According to LAK, Al6Co2Pt2RhRu (space group I4mm, no. 107) has a density of states within about 0.4 eV of the Fermi level of 0.267 states/eV per atom, a spin polarisation near the Fermi level of 20.23 % and a largest spin moment on one atom of 0.965 μB.
At the HISS level, a neutral vacant palladium site (next to 5 Hf, 3 Pd and 4 Si) in HfPdSi (space group P21/m, no. 11) (36 atoms per supercell) shows a density of states within about 0.4 eV of the Fermi level of 0.195 states/eV per atom.
According to BEEF-vdW, CoNi14Cu (space group Amm2) has a density of states within about 0.4 eV of the Fermi level of 1.439 states/eV per atom, a spin polarisation near the Fermi level of -68.39 % and a largest spin moment on one atom of 1.724 μB.
According to BEEF-vdW, a neutral vacant zirconium site (12-fold site) in N2OZr8 (space group C2/m, no. 12) (33 atoms per supercell) has a density of states within about 0.4 eV of the Fermi level of 0.697 states/eV per atom.
According to hybrid DFT (HSE06), CdIr7V8 (space group I4mm, no. 107) (middle pair) has a density of states within about 0.4 eV of the Fermi level of 0.649 states/eV per atom.
According to hybrid DFT (HSE06), tantalum at the arsenic position in Ag3AsO4 (space group P-43n, no. 218) (Ta doping level: 25%) has a density of states within about 0.4 eV of the Fermi level of 0.001 states/eV per atom.
At the vdW-DF-cx level, neutral interstitial silver in Ag5Cu2 (space group I4/mmm, no. 139) (35 atoms per supercell) shows a density of states within about 0.4 eV of the Fermi level of 0.268 states/eV per atom.
At the DFT (r2SCAN) level, F6KPdRb2 (space group I4/m, no. 87) shows a density of states within about 0.4 eV of the Fermi level of 0.285 states/eV per atom.